Calculated properties

Task: estimate the r2SCAN result for orthorhombic caesium aluminium hydride.
Answer: static permittivity 6.1

Q: What does r2SCAN and r2SCAN+rVV10 give for praseodymium oxide iodide (PrOI) (No. 129)?
A: The static permittivity is 10.6.